First-principles data

According to Meep, on r2SCAN, ScReB₄ (Pbam) has an image contrast of the mask's dense lines of 97.6 % and a mask-induced best-focus difference between two pitches of 5.6 nm.

At the r2SCAN+rVV10 level, the (211) surface of InGa (P4/mmm) shows a work function Φ of 4.1 eV.

According to r2SCAN+U, Fe₄B₆O₁₃ (Cc) has a bulk modulus of 88 GPa.

At the r2SCAN+U level, Cu₃In₂GaO₆ (C2/m) shows a bulk modulus of 149 GPa.

At the anisotropic Eliashberg theory in r2SCAN level, Mg₂AgB₃ (P-3m1) (spin-orbit: if heavy) shows a Tc (anisotropic Eliashberg, r2SCAN, any SOC correction included) of 36.1 K.

At the GGA-PBEsol level, the (103) face of NdNi₂Si₂ (I4/mmm) (NSP calculation) shows a work function Φ of 4.0 eV.

At the Boltzmann equation in r2SCAN level, SrZn2F6 (P-31m) shows a relative coherence contribution to the lattice thermal conductivity at room temperature (BTE, r2SCAN) of 12.00 %, a ratio of maximum to minimum directional lattice thermal conductivity at room temperature from the Boltzmann transport equation with the r2SCAN functional of 1.30, a 300 K lattice thermal conductivity (LTC) in the lowest-κ direction from r2SCAN Boltzmann transport calculations of 2.78 W/m-K, a ⟨Γ/ω⟩ (phonon BTE, r2SCAN, 300 K) of 4.30 % and a r²SCAN-calculated mean κph at room temperature of 3.3 W/m-K.

At the HSE06 hybrid DFT level, SrWON₂ (Amm2) shows a theoretical energy gap of 1.5 eV.